Crystal	Case	Functional	Remark	Result
amorphous HfO2 with 6.7 OH per nm²	butanethiol adsorbed, 1.19 nm² cell	transition-state theory on ωB97M-V//r2SCAN+rVV10	not checked against measurements; one patch of a glass that a learned potential made	Arrhenius activation energy of molecular desorption (250 °C) 1.05 eV; log10 of the rate constant of molecular desorption in s⁻¹ (150 °C) 5.3; log10 of the rate constant of molecular desorption in s⁻¹ (250 °C) 7.7; log10 of the rate constant of molecular desorption in s⁻¹ (350 °C) 9.3; log10 of the rate constant of molecular desorption in s⁻¹ (450 °C) 10.5
amorphous SiO2 film surface with an areal OH density of 4.1/nm²	HfI4 adsorbed on a full inhibitor layer of (dimethylamino)trimethylsilane (bound by SiMe3(NMe2) + H* → SiC3H9* + C2H7N; 2.8 per nm²), less one molecule per cell,, surface cell area 1.45 nm²	transition-state theory on HSE06-D3(BJ)//r2SCAN+rVV10	not checked against measurements; one patch of a glass that a learned potential made; the slab has a lower form; with estimated vibrations	Arrhenius activation energy of molecular desorption (250 °C) 1.06 eV; log10 of the rate constant of molecular desorption in s⁻¹ (150 °C) 5.5; log10 of the rate constant of molecular desorption in s⁻¹ (250 °C) 7.9; log10 of the rate constant of molecular desorption in s⁻¹ (350 °C) 9.5